{"formula": "bcc Mo Σ3 (111)[1-10] symmetric tilt GB with Zn at the boundary", "case": "1.45 solute atoms per nm²", "xc": "DFT (r2SCAN)", "remark": "this method missed its lab check", "impurity segregation energy at its preferred segregation site, relative to its preferred site in bulk molybdenum (negative if bound) [eV]": -0.61}